DFT results

* added boron atom in amorphous TaN, averaged over structural models: DFT (r2SCAN) (remark: not checked against measurements; the glass itself settled at a site, which makes this unsure; a most stable site has a host atom moved to another place, and a lower one may have been missed; a learned potential made the glass) zero-point vibrational correction to Ea for diffusion -0.03 eV